Formula; Case; Method; Remark; High-frequency dielectric constant along a; ε_∞ along b; cc component of the high-frequency dielectric tensor ε_∞
perovskite-phase SrZrO3 with 2 bismuth substituted for strontium and 1 strontium vacancy for every 8 formula units; lowest-energy configuration found, zero stress, space group Pm, pseudocubic axes with a ≤ b ≤ c; PBEsol; the same calculation in PBEsol on the r2SCAN+rVV10 structure missed its lab check; 5.16; 4.86; 5.01
periodic anatase TiO2/ZrO2 (001) heterostructure; 5/1 stacking of cation planes, stress-free, space group C2, ideal anatase axes with a ≤ b; PBEsol on r2SCAN+rVV10 geometries; this method missed its lab check; 6.46; 6.46; 5.81
(In, F) co-substituted perovskite SrHfO3 (1 In on Hf sites and 1 F on O sites per 8 formula units); most favorable arrangement found, cell and ions relaxed, space group P1, referred to pseudo-cubic axes a ≤ b ≤ c; PBEsol on r2SCAN+rVV10 geometries; this method missed its lab check; 4.35; 4.35; 4.26
perovskite BaTiO3 with 4 Nd for Ba and 4 Al for Ti in 8 formula units; one quasi-random cell, stress-free, space group Cc, pseudocubic axes a ≤ b ≤ c; PBEsol; the same calculation in PBEsol on the r2SCAN+rVV10 structure missed its lab check; 5.51; 5.51; 5.43
perovskite BaZrO3 with 1 Zn for Zr and 2 Nb for Zr in 8 formula units; lowest arrangement found, stress-free, space group P4/m, pseudocubic axes a ≤ b ≤ c; PBEsol; the same calculation in PBEsol on the r2SCAN+rVV10 structure missed its lab check; 5.12; 5.08; 5.08
perovskite CaTiO3 with 1 Pb for Ca in 8 formula units; stress-free, space group Pm, pseudocubic axes a ≤ b ≤ c; PBEsol; the same calculation in PBEsol on the r2SCAN+rVV10 structure missed its lab check; 6.52; 6.42; 6.40
(Zn, Nb) co-doped CaTiO3 perovskite (1 Zn and 2 Nb on Ti sites per 8 f.u.); most favorable arrangement found, cell and ions relaxed, space group P1, referred to pseudo-cubic axes a ≤ b ≤ c; PBEsol; the same calculation in PBEsol on the r2SCAN+rVV10 structure missed its lab check; 5.77; 5.79; 5.69
a (110) superlattice of perovskite SrTiO3 and SrSnO3; 1 and 1 cation planes in turn, stress-free, space group P21, pseudocubic axes a ≤ b; PBEsol; the same calculation in PBEsol on the r2SCAN+rVV10 structure missed its lab check; 4.90; 4.93; 4.77